DFT results

We ran PBEsol on Ta2NbCo6Ga3 in Immm, no. 71 and found that its formation energy referenced to the Fm-3m phases of TaCo2Ga and NbCo2Ga is -0.396 meV per atom, its Poisson's ratio (Hill) is 0.316, its speed of sound (longitudinal, polycrystalline) is 5.587 km s⁻¹, its polycrystalline transverse sound velocity is 2.897 km s⁻¹ and its Debye temperature derived from elastic moduli is 413.7 K.